compound, symmetry, system, functional, lowest optical phonon at the zone centre (negative if imaginary) [cm⁻¹], mean electronic relative permittivity, long-wavelength refractive index (mean over directions)
BrCa₄ClP₂, P2/m, on the lattice of Sr4P2ClBr, GAM, -55.51, 4.749, 2.179